ScInS3 [P21/m]; DFT (LDA) (remark: doubtful: it includes the strain energy of another functional's geometry); E_f: -1.37 eV/atom
Sc2Y3Sb3 [P63/mcm]; DFT-PBEsol; compression modulus: 76 GPa
ZnGePAs [Cc], (010) surface, 11.8 Å slab; WC; computed direct gap E_g,dir: 1.089 eV
Ir2Fe [P21/m], neutral missing Fe atom (VFe), 24-atom host supercell; DFT-PBEsol; mean density of states in a window of roughly ±0.4 eV centred on E_F: 1.089 states/eV per atom; spin polarization around the Fermi energy: 1.13 %; net spin magnetic moment per cell: 1.843 μB; maximum local spin moment: 2.436 μB
TiRu3O8 [P2/m], neutral O vacancy (site 2 of 4), 48-atom cell, from the pure elements; DFT-PBEsol; defect formation energy: 3.21 eV
NiPdCo4 [P3m1], (11-20) surface, 6.3 Å slab; hybrid DFT (HSE06) (remark: doubtful: the run may have ended in a false, metastable or unconverged electronic or spin state); total magnetic moment per atom: 1.58 μB/atom
Cs4F3Br [Pmmm]; PET-MAD-S 1.6 (machine-learned potential); E_f: -2.61 eV/atom
InRh4TiMg2 [P4/mmm], Ga-on-In substitution (GaIn), 1-in-4 replacement; DFT (r2SCAN); mean density of states in a window of roughly ±0.4 eV centred on E_F: 0.261 states/eV per atom
Al2InSc4N7 [Cm], neutral antisite In on the Al sublattice (InAl) (site 2 of 2), 42-atom host supercell, chemical potentials taken from the elemental phases; PET-OMat-S (machine-learned potential); defect formation energy: 3.08 eV
PuPt2 [Fd-3m], Au substituting for Pt, 1 in 16; PBEsol+D3(BJ)-ATM; mean density of states in a window of roughly ±0.4 eV centred on E_F: 2.200 states/eV per atom; spin polarization around the Fermi energy: 81.50 %; net spin magnetic moment per cell: 41.86 μB; maximum local spin moment: 4.987 μB
SrSbS2I [P21/m], (110) surface, 12.6 Å slab; hybrid DFT (HSE06) (remark: doubtful: the cells may differ in a second way, such as a distortion that only some of them made, so their differences needn't come from the stated change); computed direct gap E_g,dir: 2.836 eV
Ba2Au3Zn4Sn [C222], Cu substituting for Zn (site 2 of 3), 1 in 12; DFT-PBEsol; ΔE_sub: 0.53 eV